DFT results

According to rev-vdW-DF2, an adlayer of CN on Rh(111) (1.01 nm² cell) has a mean formation energy per adsorbate at 1.0 per nm², referenced to CH₄(g), NH₃(g) and H₂(g) of 2.22 eV, a mean formation energy per adsorbate at 2.0 per nm², referenced to CH₄(g), NH₃(g) and H₂(g) of 2.24 eV, a mean formation energy per adsorbate at 4.0 per nm², referenced to CH₄(g), NH₃(g) and H₂(g) of 2.28 eV, a mean formation energy per adsorbate at 6.0 per nm², referenced to CH₄(g), NH₃(g) and H₂(g) of 2.41 eV, a mean formation energy per adsorbate at 7.0 per nm², referenced to CH₄(g), NH₃(g) and H₂(g) of 2.49 eV and a mean formation energy per adsorbate at 7.9 per nm², referenced to CH₄(g), NH₃(g) and H₂(g) of 2.57 eV.

According to optB88-vdW//rev-vdW-DF2, the SiH₃ adsorbate layer on the Si termination of HfSi(210) (axis convention b < c < a) (lateral cell area: 1.07 nm²) (remark: not checked against measurements) has a mean reaction energy per adsorbate for forming the adlayer from SiH₄(g) and H₂(g), at 6.5 nm⁻² of -0.60 eV and a mean reaction energy per adsorbate for forming the adlayer from SiH₄(g) and H₂(g), at 8.4 nm⁻² of -0.28 eV.

According to r2SCAN+rVV10//rev-vdW-DF2, an adlayer of atomic Ir on Ir(211) (1.09 nm² cell) (remark: not checked against measurements) has an adlayer formation energy per adsorbate at 0.9/nm², with bulk Ir as the reference state of 0.51 eV, an adlayer formation energy per adsorbate at 5.5/nm², with bulk Ir as the reference state of 0.03 eV, an adlayer formation energy per adsorbate at 11.0/nm², with bulk Ir as the reference state of 0.04 eV, an adlayer formation energy per adsorbate at 16.4/nm², with bulk Ir as the reference state of 0.03 eV and an adlayer formation energy per adsorbate at 18.3/nm², with bulk Ir as the reference state of 0.27 eV.

At the RPBE//rev-vdW-DF2 level, the CH₃C adlayer on the Si-terminated ZrSi₂(021) surface (c < a < b) (lateral cell area: 0.92 nm²) (remark: not checked against measurements; lies above a mixture of thinner and denser layers in rev-vdW-DF2) shows a mean reaction energy per adsorbate for forming the adlayer from CH₄(g) and H₂(g), at 7.6 nm⁻² of 2.90 eV.

At the optB88-vdW//rev-vdW-DF2 level, an adlayer of SiH on Si-terminated NbSi2(10-12) (1.53 nm² cell) (remark: not checked against measurements; the surface itself rearranges) shows a mean reaction energy per adsorbate for forming the adlayer from SiH₄(g) and H₂(g), at 11.7 nm⁻² of -0.22 eV, a mean reaction energy per adsorbate for forming the adlayer from SiH₄(g) and H₂(g), at 13.7 nm⁻² of -0.08 eV and a mean reaction energy per adsorbate for forming the adlayer from SiH₄(g) and H₂(g), at 14.3 nm⁻² of -0.02 eV.

At the RPBE//rev-vdW-DF2 level, the (111) facet of NiSi, Ni/Si-terminated, with adsorbed Ni atoms (lateral cell area: 1.16 nm²) (remark: not checked against measurements; the surface itself rearranges; at best metastable in rev-vdW-DF2; lies above a mixture of thinner and denser layers in rev-vdW-DF2; may be far too high, as forms that rebuild the surface were set aside) shows an adlayer formation energy per adsorbate at 15.5/nm², with bulk Ni as the reference state of -0.07 eV.

At the optB88-vdW//rev-vdW-DF2 level, an atomic C adlayer on the Si/Ti-terminated C54-TiSi₂(131) surface (a < b < c) (lateral cell area: 1.11 nm²) (remark: not checked against measurements; the surface itself rearranges; lies above a mixture of thinner and denser layers in rev-vdW-DF2; may be far too high, as forms that rebuild the surface were set aside) shows a mean reaction energy per adsorbate for forming the adlayer from CH₄(g) and H₂(g), at 9.0 nm⁻² of 1.87 eV.

At the RPBE//rev-vdW-DF2 level, the CHC adlayer on the N-terminated ε-TaN(10-11) surface (lateral cell area: 1.12 nm²) (remark: not checked against measurements) shows a mean reaction energy per adsorbate for forming the adlayer from CH₄(g) and H₂(g), at 0.9 nm⁻² of 2.59 eV, a mean reaction energy per adsorbate for forming the adlayer from CH₄(g) and H₂(g), at 2.7 nm⁻² of 2.69 eV, a mean reaction energy per adsorbate for forming the adlayer from CH₄(g) and H₂(g), at 3.6 nm⁻² of 2.69 eV, a mean reaction energy per adsorbate for forming the adlayer from CH₄(g) and H₂(g), at 4.5 nm⁻² of 3.14 eV, a mean reaction energy per adsorbate for forming the adlayer from CH₄(g) and H₂(g), at 5.4 nm⁻² of 3.42 eV and a mean reaction energy per adsorbate for forming the adlayer from CH₄(g) and H₂(g), at 6.3 nm⁻² of 3.65 eV.

According to rev-vdW-DF2, a layer of F* adatoms on Si-terminated TiSi(210) (axis convention b < c < a) (lateral cell area: 0.97 nm²) (remark: not checked against measurements; the surface itself rearranges; at best metastable in rev-vdW-DF2; may be far too high, as forms that rebuild the surface were set aside) has a mean reaction energy per adsorbate for forming the adlayer from F₂(g), at 18.5 nm⁻² of -3.55 eV.

At the RPBE//rev-vdW-DF2 level, Si-terminated TaSi₂(10-12) with an adlayer of OH (lateral cell area: 1.53 nm²) (remark: not checked against measurements; the surface itself rearranges) shows a mean reaction energy per adsorbate for forming the adlayer from H₂O(g) and H₂(g), at 3.9 nm⁻² of -0.69 eV, a mean reaction energy per adsorbate for forming the adlayer from H₂O(g) and H₂(g), at 5.9 nm⁻² of -0.70 eV, a mean reaction energy per adsorbate for forming the adlayer from H₂O(g) and H₂(g), at 7.9 nm⁻² of -0.67 eV, a mean reaction energy per adsorbate for forming the adlayer from H₂O(g) and H₂(g), at 9.8 nm⁻² of -0.62 eV and a mean reaction energy per adsorbate for forming the adlayer from H₂O(g) and H₂(g), at 11.8 nm⁻² of -0.61 eV.

According to rev-vdW-DF2, Cl/CoSi₂(110) adlayer system with atomic Cl on the mixed Co/Si termination (lateral cell area: 1.21 nm²) (remark: not checked against measurements) has a mean reaction energy per adsorbate for forming the adlayer from Cl₂(g), at 10.7 nm⁻² of -1.68 eV and a mean reaction energy per adsorbate for forming the adlayer from Cl₂(g), at 13.2 nm⁻² of -1.27 eV.

At the r2SCAN+rVV10//rev-vdW-DF2 level, an adlayer of OH on Al/Co-terminated CoAl(110) (0.91 nm² cell) (remark: not checked against measurements; the slab's lower magnetic state isn't used) shows a mean reaction energy per adsorbate for forming the adlayer from H₂O(g) and H₂(g), at 1.1 nm⁻² of -1.08 eV and a mean reaction energy per adsorbate for forming the adlayer from H₂O(g) and H₂(g), at 4.4 nm⁻² of -1.14 eV.

According to rev-vdW-DF2, Al-terminated RuAl(100) with an adlayer of Al(CH₃) (lateral cell area: 1.07 nm²) (remark: not checked against measurements; at best metastable in rev-vdW-DF2) has an adsorbate formation energy averaged over the layer, 11.2 nm⁻², with chemical potentials set by Al(s), CH₄(g) and H₂(g) of 0.76 eV.

According to rev-vdW-DF2, F-adsorbed IrSi(011) (Si termination, axis order b < a < c) (lateral cell area: 1.57 nm²) (remark: not checked against measurements; the surface itself rearranges; may be far too high, as forms that rebuild the surface were set aside) has a mean reaction energy per adsorbate for forming the adlayer from F₂(g), at 7.6 nm⁻² of -3.83 eV.

At the optB88-vdW//rev-vdW-DF2 level, OH adlayer on the Si-terminated MoSi₂(112) surface (tetragonal phase) (lateral cell area: 1.24 nm²) (remark: not checked against measurements; the surface itself rearranges; at best metastable in rev-vdW-DF2) shows a mean reaction energy per adsorbate for forming the adlayer from H₂O(g) and H₂(g), at 14.5 nm⁻² of -1.08 eV and a mean reaction energy per adsorbate for forming the adlayer from H₂O(g) and H₂(g), at 19.4 nm⁻² of -0.88 eV.

According to optB88-vdW//rev-vdW-DF2, surface-bound CN on the Al-terminated (001) plane of theta-phase CuAl₂ (lateral cell area: 1.46 nm²) (remark: not checked against measurements; the surface itself rearranges) has a mean formation energy per adsorbate at 4.1 per nm², referenced to CH₄(g), NH₃(g) and H₂(g) of 1.97 eV and a mean formation energy per adsorbate at 6.8 per nm², referenced to CH₄(g), NH₃(g) and H₂(g) of 2.04 eV.